{"formula": "CdAgO2", "sg": "P-1, #2", "xc": "hybrid DFT (HSE06)", "magnetic moment [μ_B/atom]": 0.00}
{"formula": "La4SrTe5", "sg": "I4/mmm, #139", "xc": "r2SCAN+rVV10", "magnetic moment [μ_B/atom]": 0.00}
{"formula": "NiMgSi2O6", "sg": "C2/c, #15", "xc": "r2SCAN+U", "magnetic moment [μ_B/atom]": 0.00}
{"formula": "MoSn3O6", "sg": "C2/c, #15", "xc": "r2SCAN+rVV10", "magnetic moment [μ_B/atom]": 0.00}
{"formula": "KNb3O8", "sg": "Pmmn", "xc": "hybrid DFT (HSE06)", "magnetic moment [μ_B/atom]": 0.00}
{"formula": "K2CuNbSe4", "sg": "Fddd", "xc": "HSEsol", "magnetic moment [μ_B/atom]": 0.00}
{"formula": "PtSc2", "sg": "Pnma, #62", "xc": "DFT (r2SCAN)", "magnetic moment [μ_B/atom]": 0.00}
{"formula": "Ni6NbZr", "sg": "P-6m2, #187", "xc": "DFT (r2SCAN)", "magnetic moment [μ_B/atom]": 0.00}
{"formula": "MnRbBr3", "sg": "P63cm, #185", "xc": "r2SCAN+U+rVV10", "magnetic moment [μ_B/atom]": 0.00}
{"formula": "Ho4Sb3Te", "sg": "Pmmm, #47", "xc": "r2SCAN+rVV10", "remark": "4f moments left out", "magnetic moment [μ_B/atom]": 0.00}
{"formula": "L21 SnHfPd2", "xc": "DFT (r2SCAN)", "magnetic moment [μ_B/atom]": 0.00}
{"formula": "InBiBa2S5", "sg": "Cmc21, #36", "xc": "r2SCAN+rVV10", "magnetic moment [μ_B/atom]": 0.00}
{"formula": "GaCu3S4", "sg": "I-42m, #121", "xc": "hybrid DFT (HSE06)", "magnetic moment [μ_B/atom]": 0.19}
{"formula": "Zr5HfN3", "sg": "Cmmm, #65", "xc": "DFT (r2SCAN)", "magnetic moment [μ_B/atom]": 0.00}
{"formula": "G-phase Co16Zr6Ge7", "xc": "DFT (r2SCAN)", "magnetic moment [μ_B/atom]": 0.00}
{"formula": "PON", "sg": "Cc, #9", "xc": "r2SCAN+rVV10", "magnetic moment [μ_B/atom]": 0.00}
{"formula": "AlMnRu2", "sg": "Fm-3m, #225", "xc": "DFT (r2SCAN)", "magnetic moment [μ_B/atom]": 0.00}
{"formula": "Ta3LuO9", "sg": "P21/m, #11", "xc": "DFT (r2SCAN)", "magnetic moment [μ_B/atom]": 0.00}
{"formula": "TiGd2O5", "sg": "Pnma, #62", "xc": "DFT (r2SCAN)", "remark": "the magnetic order is undecided", "magnetic moment [μ_B/atom]": 0.00}
{"formula": "Rh4Ge3As", "sg": "Pm, #6", "xc": "DFT (r2SCAN)", "magnetic moment [μ_B/atom]": 0.00}
{"formula": "AlMgON", "sg": "Pca21, #29", "xc": "hybrid DFT (HSE06)", "magnetic moment [μ_B/atom]": 0.00}
{"formula": "Ti2Ca3Si3O12", "sg": "Ia-3d, #230", "xc": "DFT (r2SCAN)", "remark": "the magnetic order is undecided", "magnetic moment [μ_B/atom]": 0.00}
{"formula": "NASICON-type NaTi2As3O12", "xc": "hybrid DFT (HSE06)", "magnetic moment [μ_B/atom]": 0.00}
{"formula": "Ti2PbO6", "sg": "Pbcn, #60", "xc": "hybrid DFT (HSE06)", "magnetic moment [μ_B/atom]": 0.00}